First-principles data

r2SCAN+rVV10 predicts that FeCo3Ni2Zn2N2 [Fmmm] (remark: doubtful: the cell and its end members may not have kept one structure) has an energy of mixing from Fe2NiZnN and Co2NiZnN in the P4/mmm structure of -8.265 meV/atom.